[PET-OMat-S (machine-learned potential)] orthorhombic WMo (010) surface (Cmmm, No. 65), d_slab = 6.7 Å: surface energy per unit area = 3.04 J m⁻²
[LDA] 3R-zirconium dichloride (R3m, No. 160), 2D slab, thickness 1 layer (remark: doubtful: it includes the strain energy of another functional's geometry): formation energy from the elements = -2.04 eV per atom